First-principles data

An Al atom (in C4H10AlO; bonded to O and C, and to 2 O of the surface) of the adsorbed product of the step O-H* + AlMe2(OiPr) → O-AlMe(OiPr)* + CH4 on hydroxyl-covered (0001) face of alpha-Al₂O₃ bearing 15.3 bridged OH groups per square nanometre (coverage 0.73 × 10¹⁴ cm⁻²) was studied in r2SCAN+rVV10 (remark: the product may have lower forms), where its Al–O bond length equals 1.80 Å, its Al–C bond length equals 1.97 Å, its minimum adsorbate–substrate bond length d(Al–O) equals 1.77 Å, its longest adsorbate–surface Al–O bond equals 1.90 Å and its perpendicular height above the outermost heavy atom of the adsorbate-free substrate equals 1.3 Å.